Computed values

monoclinic HfO2 (space group P2_1/c), Mg–Y defect pair (Mg_Hf–Y_Hf) | hybrid DFT (HSE06) (remark: the host may rearrange around Mg_Hf–Y_Hf(+2); shallow levels aren't counted) | highest charge state in which the defect is stable: 2 e
4H-SiC, N–vacancy defect pair (N_C–V_Si) | hybrid DFT (HSE06) (remark: N_C–v_Si can rearrange into a lower defect; shallow levels aren't counted) | highest charge state in which the defect is stable: 1 e | lowest stable charge state: -3 e